We ran DFT (PBEsol) on orthorhombic Al₄GaN₅ (#71) ((001) in-plane biaxial strain of -1.2%) and found that its lowest ω_opt(Γ) (< 0 if imaginary) is 172.0 cm-1, its average electronic part of the relative permittivity is 5.565 and its n∞ (orientational average) is 2.359.

We ran DFT (PBEsol) on NiCuAl (Imma) and found that its lowest ω_opt(Γ) (< 0 if imaginary) is -111.6 cm-1.

When rhombohedral AlB₄N₃P₂ (#160) ((0001) in-plane biaxial strain of -2%) is calculated with DFT (PBEsol), the lowest ω_opt(Γ) (< 0 if imaginary) is 149.8 cm-1.

When Ta6MoRh (Cmmm) is calculated with SevenNet-l3i5 (machine-learned potential), the lowest ω_opt(Γ) (< 0 if imaginary) is 62.22 cm-1.

We ran SG4 on cubic Sr₃AsBr₃ (#221) (using the Sr₃SbBr₃ cell parameters) and found that its lowest ω_opt(Γ) (< 0 if imaginary) is 36.60 cm-1.

When cubic BaSrCrTaO₆ (#216) (at p = 4 GPa) is calculated with DFT (PBEsol) (remark: not the ground state), the lowest ω_opt(Γ) (< 0 if imaginary) is 70.51 cm-1.

When monoclinic LaCuSnS₃ (#11) is calculated with r2SCAN meta-GGA (remark: doubtful: it relaxed to a cell whose proportions differ from the given one's by over 8%), the lowest ω_opt(Γ) (< 0 if imaginary) is 48.72 cm-1, the average electronic part of the relative permittivity is 7.299 and the n∞ (orientational average) is 2.702.

We ran MACE-MPA-0 (machine-learned potential) on rhombohedral CdAl₄P₄Te (#160) and found that its lowest ω_opt(Γ) (< 0 if imaginary) is 33.72 cm-1.

When orthorhombic ScGa₂ (#63) is calculated with HSE06 hybrid DFT, the lowest ω_opt(Γ) (< 0 if imaginary) is 41.67 cm-1.

When orthorhombic Y₂CuAgSn (#38) (at p = 6 GPa) is calculated with DFT (PBEsol), the lowest ω_opt(Γ) (< 0 if imaginary) is 83.68 cm-1.

When cubic BaZrO3 (Pm-3m) (+1% uniaxial strain along [001]) is calculated with DFT (PBEsol), the lowest ω_opt(Γ) (< 0 if imaginary) is 74.68 cm-1, the average electronic part of the relative permittivity is 4.935, the n∞ (orientational average) is 2.221 and the ne − no is -0.005. When unstrained BaZrO3 (Pm-3m) is measured, the electronic permittivity is 4.

We ran rVV10 on rhombohedral CdPSe₃ (#148) and found that its lowest ω_opt(Γ) (< 0 if imaginary) is 30.12 cm-1.